Simulation summary

KEuW2O6 (potassium europium tungsten oxide) [Fm-3m] by r2SCAN meta-GGA => bulk modulus 222 GPa
TaMnCo2B6 (tantalum manganese cobalt boride) [Amm2] by r2SCAN meta-GGA => bulk modulus 259 GPa
CsSmS2 (cesium samarium sulfide) [P63/mmc] by r²SCAN+rVV10 => bulk modulus 46 GPa
Y2Rh2In [P4/mbm] by r2SCAN meta-GGA => bulk modulus 104 GPa